{"compound": "Be3ZnGa4As4Te4(201) surface", "space_group": "P2221, #17", "method": "r2SCAN", "surface energy [J/m2]": 0.6}
{"compound": "pyrochlore LHO", "space_group": "Fd-3m, #227", "method": "PBEsol", "density [g/cm³]": 8.08, "energy above competing phases [meV/atom]": -59, "measured": "density = 7.84 g/cm³ (pyrochlore)"}
{"compound": "Ag12Ti5SnS18", "space_group": "C2221, #20", "method": "r2SCAN+rVV10", "formation energy [eV/atom]": -0.7}
{"compound": "ZnSn2O5(100) surface", "space_group": "Cmcm, #63", "method": "r2SCAN", "surface energy [J/m2]": 0.9}
{"compound": "Sc4TiTa2N8", "space_group": "C2/m, #12", "method": "r2SCAN", "net magnetic moment [μB/atom]": 0.0}
{"compound": "Sm2TiO5", "space_group": "Pnma, #62", "method": "r2SCAN", "shear modulus [GPa]": 65, "Young's modulus [GPa]": 170}
{"compound": "Co5Al3", "space_group": "I4/mmm, #139", "method": "r2SCAN", "bulk modulus [GPa]": 192}
{"compound": "Li3Al5Te8(101) surface", "space_group": "P1, #1", "method": "r2SCAN+rVV10", "remark": "may be polar", "surface energy [J/m2]": 0.5}
{"compound": "GaO", "space_group": "P-6m2", "method": "rev-vdW-DF2", "formation energy [eV/atom]": -1.5}
{"compound": "V6O13 (hexavanadium tridecaoxide)", "space_group": "C2/m, #12", "method": "r2SCAN", "remark": "the magnetic order is undecided", "largest atomic moment [μB]": 0.75, "magnetisation [T]": 0.22, "size of the spin polarisation at Fermi level [%]": 100, "lead of parallel spins over the best other order [meV per magnetic atom]": 1}
{"compound": "Y4RhPd15", "space_group": "P4/mmm, #123", "method": "r2SCAN", "remark": "the magnetic order is undecided", "net magnetic moment [μB/atom]": 0.0}
{"compound": "In2Ta4O11(01-12) surface", "space_group": "R-3c, #167", "method": "r2SCAN", "surface energy [J/m2]": 0.8}